Sb diffusion along the Σ5 (310)[001] symmetric tilt grain boundary in fcc Cu
functional: r2SCAN meta-GGA
remark: this method missed its lab check; may depend on the cell's width
diffusion barrier of the Sb_CuV_Cu pair along [1-30]: 1.25 eV